Within r2SCAN+rVV10, the (001) surface of pašavaite (Pd3Pb2Te2) is found to have a work function φ of 4.38 eV.